Formula, Symmetry, Functional, Result
orthorhombic TaTiCN, Pmn21, DFT-r2SCAN, electron-phonon interaction constant lambda 0.393; electronic mean free path at T = 300 K 6.574 nm
orthorhombic InBiO4, Cmmm, SevenNet-l3i5 (machine-learned potential), atomic volume 14 Å³/atom